Computed values

compound & symmetry & system & method & remark & result \\
\hline
Pt2AuCuPd4 & I4/mmm & - & DFT (r2SCAN) & doubtful & energy relative to the composition-weighted average of Pt$_2$AuCu$_5$ and Pt$_2$AuPd$_5$ in their I4/mmm forms -8.854 meV per atom \\
LaRhAl5 & P4/mmm & - & DFT (r2SCAN) & - & unit-cell parameter a 4.361 angstrom; cell length c 7.106 angstrom \\
tetragonal magnesium orthotitanate & - & tellurium replacing titanium (Te$_{Ti}$), substitution level 1/4 & DFT-PBEsol & doubtful: two programs disagree under PBEsol & ΔE$_{sub}$ 7.15 eV \\
ZnPd$_3$Y$_2$Si$_4$ & P$\bar{4}$m2 & - & DFT-PBEsol & - & density of states within about 0.4 eV of the Fermi energy 0.332 states/eV per atom \\